C-vacancy-assisted migration of C-site B in cubic tantalum carbide (path: the lowest for long-range travel) was studied in RPBE (remark: a rival form or path lies close; not checked against measurements), where its ΔV$_m$ (> 0 if the migration barrier rises under compression) equals 4.3 Å³, its minimum ∂E$_m$/∂ε$_{biax}$ over orientations, (001) plane, tensile strain positive equals -208 meV/%, its strain derivative of the migration barrier for biaxial strain in the (001) plane (tensile positive), maximum over orientations equals -64 meV/%, its minimum strain derivative of the migration barrier over orientations, uniaxial stress along [100] (tensile strain positive) equals -122 meV/% and its highest change in migration barrier per unit tensile strain over all orientations, uniaxial stress along [100] equals 0 meV/%. S$_{\mathrm{i}}$ diffusion in wurtzite beryllium oxide [P6$_3$mc, no. 186] (path: the lowest for long-range travel along one line, charge +2) was studied in DFT (PBEsol) (remark: a rival form or path lies close; not checked against measurements), where its ΔV$_m$ (> 0 if the migration barrier rises under compression) equals 1.8 Å³, its dE_m/dε for in-plane biaxial strain, (001) plane (ε > 0 in tension) equals -94 meV/%, its minimum strain derivative of the migration barrier over orientations, uniaxial stress along [100] (tensile strain positive) equals -49 meV/% and its highest change in migration barrier per unit tensile strain over all orientations, uniaxial stress along [100] equals -10 meV/%.